Simulation summary

According to evGW0@r2SCAN, tetragonal AgCuAl2Se4 (space group #121) has a calculated Eg of 1.72 eV.

At the WC level, trigonal HfPdTe4 (space group #164) (remark: doubtful: it includes the strain energy of another functional's geometry) shows an E_f of -0.53 eV per atom.

According to r2SCAN, MnFeNi4Cu2N2 (space group I4/mmm) (remark: not the ground state) has a V/N of 10.6 A^3/atom.

According to PBEsol+D3, tetragonal Rb5AuO2Te (space group #123) has an E_f of -1.02 eV per atom.

According to mBEEF, orthorhombic In4N3Sb (space group #25) has a mean density of states in a window of roughly ±0.4 eV centred on EF of 0.160 states/eV per atom.

At the r2SCAN level, monoclinic Sc2AgF8 (space group #12) (remark: without LO-TO splitting) shows a highest Γ-point phonon frequency of 542 cm-1.

According to PBEsol, monoclinic Ca2SnGeS4 (space group #10) has an effective mass of electrons of 0.27 m₀.

According to HSE06, triclinic LaY5Sc2O12 (space group #1) has a mass density of 4.994 g/cc, a nearest-neighbor distance averaged over all atoms of 2.157 Å, a lattice parameter a of 6.584 Å, a length of lattice vector b of 6.589 Å, a lattice parameter c of 6.647 Å and a mean interatomic distance between yttrium and its 6 nearest neighbouring atoms of 2.286 Å.

According to r2SCAN+SOC, monoclinic GePbSi2C3Sn (space group #8) has a V/N of 15.8 A^3/atom.

According to HSE06, trigonal Sc3InAl2N6 (space group #164) (constrained to the Sc3GaAl2N6 lattice) has a calculated minimum direct energy gap of 3.274 eV.

At the r2SCAN level, monoclinic ScBiO4 (space group #15) shows a mass density of 7.346 g/cc, a nearest-neighbor distance averaged over all atoms of 2.072 Å, a lattice parameter a of 7.046 Å, a length of lattice vector b of 10.85 Å, a lattice parameter c of 5.095 Å and a lattice parameter β (conventional cell) of 132.4 °.

At the PET-OMat-S (machine-learned potential) level, Nb4Ir (space group I4/m) shows a B0 of 202 GPa.

At the HISS level, orthorhombic AgInSeS (space group #24) shows a calculated Eg of 1.78 eV.

At the rSCAN level, hexagonal TiAlGe (space group #189) (constrained to the ScAlGe lattice) shows a magnetization M of 0.24 μB per atom.

According to PBEsol, cubic Zr3TiC (space group #221) has a B0 of 139 GPa.

At the PBEsol level, monoclinic SrCu2SiSe2Te2 (space group #5) shows an E_f of -0.56 eV per atom.

At the PET-OMat-S (machine-learned potential) level, hexagonal Ta2MoN3 (space group #190) shows an elastic tensor component C44 of 163.7 GPa, a Poisson's ratio from the Hill-averaged bulk and shear moduli of 0.294, a speed of sound (longitudinal, polycrystalline) of 6.395 km/s, a speed of sound (shear waves, polycrystal) of 3.454 km/s and a Debye temperature ΘD from the average sound velocity of 511.1 K.

According to SG4, monoclinic Au3Zn2 (space group #12) has a V/N of 15.6 A^3/atom.

According to LDA, ScTi (space group Pmma) has a mean density of states in a window of roughly ±0.4 eV centred on EF of 1.382 states/eV per atom and a mixing energy relative to Ti and Sc in the P63/mmc structure of 71.53 meV/atom.

At the LDA level, monoclinic NaHS (space group #11) shows a calculated minimum direct energy gap of 2.875 eV.

At the AM05 level, NaLiBe2Sb2 (space group P-3m1) shows a V/N of 19.6 A^3/atom.

According to PBEsol, orthorhombic Cs2P2SO5 (space group #44) has a V/N of 23.4 A^3/atom.

At the r2SCAN level, tetragonal MoIrPt8 (space group #83) shows an E_f of -0.14 eV per atom.

According to r2SCAN+SOC, orthorhombic Pt6ZnGa (space group #65) has a mean density of states in a window of roughly ±0.4 eV centred on EF of 0.813 states/eV per atom.